DFT results

According to r²SCAN with HSE06 band edges, O vacancy in BaSrMgSi2O7 in P21 (site 2a at 0.24 0.69 0.13) (remark: further charges may be stable) has a zero-phonon line (ZPL) for electron capture at q = +1 of 3.19 eV, a Franck-Condon shift d_FC for capture of an electron by a center of charge +1 of 1.30 eV, a mean phonon energy ħω for electron capture at q = +1 of 69 meV, a HR factor S, lower limit (e⁻ capture, charge state +1) of 18.8, a classical CC-diagram barrier to nonradiative electron trapping by a defect of charge +1 of 0.69 eV and a free-to-bound emission peak (radiative electron capture, initial q = +1) of 1.89 eV.